Calculated properties

Crystal & Space group & Case & Functional & Remark & Smallest-magnitude principal value of the ⁷³Ge hyperfine tensor [MHz] & ⁷³Ge principal hyperfine coupling constant of intermediate magnitude [MHz] & ⁷³Ge A-tensor eigenvalue of largest magnitude [MHz] \\
\hline
zinc-blende Si₀.₅Ge₀.₅ & - & Ag-for-Si substitution (Ag_{Si}), an ordered alloy, charge -2, spin 1/2, about C1 symmetry, nucleus: Ge with 3 Si at 2.36 to 2.40 Å and 1 Ag at 2.46 Å, 3.93 Å from the atom with the most spin & HSE06 hybrid DFT & the isotropic part lacks core polarization & -28.3 & -28.8 & -42.9 \\
wurtzite GaN & P63mc & Ge on Ga's site next to interstitial F, charge +1, spin 1/2, about C1 symmetry, nucleus: Ge with 4 N at 1.89 to 1.91 Å, part of the defect, 4.11 Å from the atom with the most spin & HSE06 hybrid DFT & this charge is never the stable one; the isotropic part lacks core polarization & 0.07 & 0.22 & 0.25 \\